r2SCAN+D3(BJ) gives a neutral V_Mg center (4-fold site) in orthorhombic Mg2O4Pd in Imma (56-atom supercell) a total spin moment per cell of 1.931 μ_B and a largest atomic spin magnetic moment of 0.527 μ_B.